crystal  symmetry  case  method  result
Sc2TaNbN4  P3m1  +2.4% biaxial strain in the (11-20) plane  PET-OMat-S (machine-learned potential)  energy relative to the unstrained cell 19.56 meV/atom; mean in-plane stress, positive in tension 11.55 GPa
zinc blende InP  -  +1.2% biaxial strain in the (001) plane  GFN1-xTB (tight binding)  energy relative to the unstrained cell 1.817 meV/atom; mean in-plane stress, positive in tension 0.908 GPa
CaCo4O8  R-3m  +2% uniaxial strain along [0001], other dimensions held  PET-OMat-S (machine-learned potential)  energy relative to the unstrained cell 1.531 meV/atom; uniaxial stress, positive in tension 2.075 GPa
Mo5B6  Cmmm  -1.5% biaxial strain in the (001) plane  MACE-MPA-0 (machine-learned potential)  energy relative to the unstrained cell 8.612 meV/atom; mean in-plane stress, positive in tension -9.255 GPa
ZrTiNb2N4  R3m  +2% biaxial strain in the (0001) plane  PET-OMat-S (machine-learned potential)  energy relative to the unstrained cell 8.388 meV/atom; mean in-plane stress, positive in tension 6.282 GPa
AgInAsCl  P3m1  -1% biaxial strain in the (0001) plane  DFT (r2SCAN)  energy relative to the unstrained cell 1.472 meV/atom; mean in-plane stress, positive in tension -0.843 GPa
Cd4Hg2SeS5  P3m1  +1.5% biaxial strain in the (11-20) plane  DFT (PBE)  energy relative to the unstrained cell 3.033 meV/atom; mean in-plane stress, positive in tension 1.191 GPa
CsO  Immm  +2% biaxial strain in the (100) plane  PET-MAD-S 1.6 (machine-learned potential)  energy relative to the unstrained cell 2.564 meV/atom; mean in-plane stress, positive in tension 0.713 GPa
ScIn4GaN6  C2/m  -2.4% biaxial strain in the (001) plane, other dimensions held  MACE-MPA-0 (machine-learned potential)  energy relative to the unstrained cell 19.10 meV/atom; mean in-plane stress, positive in tension -11.15 GPa
Ca3BN3  P4/mmm  +0.75% uniaxial strain along [100]  PET-OMat-S (machine-learned potential)  energy relative to the unstrained cell 0.322 meV/atom; uniaxial stress, positive in tension 1.002 GPa
TiSiC2  P6_3mc  +1% biaxial strain in the (0001) plane  PET-OMAD-S (machine-learned potential)  energy relative to the unstrained cell 2.292 meV/atom; mean in-plane stress, positive in tension 3.066 GPa
phenacite-type Ge3N4  -  +0.8% uniaxial strain along [0001]  DFT (PBE)  energy relative to the unstrained cell 0.895 meV/atom; uniaxial stress, positive in tension 2.754 GPa
Mg3ZnO4  R3m  -1% biaxial strain in the (0001) plane  rigid-ion Morse (force field)  energy relative to the unstrained cell 2.285 meV/atom; mean in-plane stress, positive in tension -3.929 GPa
ordered IrGe0.5Si0.5  P2_1  -0.75% biaxial strain in the (001) plane  PET-MAD-S 1.6 (machine-learned potential)  energy relative to the unstrained cell 1.125 meV/atom; mean in-plane stress, positive in tension -1.785 GPa
ordered Mg0.5Zn0.5O  Pmma  -2% biaxial strain in the (100) plane  PBE+D3(BJ)  energy relative to the unstrained cell 7.815 meV/atom; mean in-plane stress, positive in tension -5.607 GPa
ordered Sn0.125Si0.375Ge0.5  Amm2  -3% biaxial strain in the (010) plane, other dimensions held  GFN1-xTB (tight binding)  energy relative to the unstrained cell 24.60 meV/atom; mean in-plane stress, positive in tension -5.812 GPa
AuCu5I6  P3m1  -1% biaxial strain in the (11-20) plane  DFT (PBEsol)  energy relative to the unstrained cell 1.169 meV/atom; mean in-plane stress, positive in tension -0.656 GPa
demicheleite-(Br) (BiSBr)  Pnma  -4.5% biaxial strain in the (100) plane  revPBE+D3(BJ)  energy relative to the unstrained cell 28.80 meV/atom; mean in-plane stress, positive in tension -4.316 GPa
orthorhombic Ca2Si  Pnma  -3% uniaxial strain along [010]  SevenNet-0+D3(BJ) (machine-learned potential)  energy relative to the unstrained cell 2.678 meV/atom; uniaxial stress, positive in tension -1.144 GPa
ordered CdS0.5Se0.5  R3m  +3% biaxial strain in the (0001) plane, other dimensions held  Stillinger-Weber (force field)  energy relative to the unstrained cell 19.90 meV/atom; mean in-plane stress, positive in tension 3.839 GPa
WSnO4  Pnna  -1.2% biaxial strain in the (010) plane  CHGNet 0.3.0 (machine-learned potential)  energy relative to the unstrained cell 2.289 meV/atom; mean in-plane stress, positive in tension -2.056 GPa
ordered Sr0.5Ca0.5F2  R-3m  +3% biaxial strain in the (0001) plane, other dimensions held  PET-OMAD-S (machine-learned potential)  energy relative to the unstrained cell 13.18 meV/atom; mean in-plane stress, positive in tension 4.493 GPa
ordered GaP0.4As0.6  I-4m2  -2.4% biaxial strain in the (001) plane  MACE-MPA-0 (machine-learned potential)  energy relative to the unstrained cell 9.042 meV/atom; mean in-plane stress, positive in tension -2.671 GPa
BaSrZr2O6  Fm-3m  -0.8% biaxial strain in the (001) plane  DFT (LDA)  energy relative to the unstrained cell 2.447 meV/atom; mean in-plane stress, positive in tension -3.404 GPa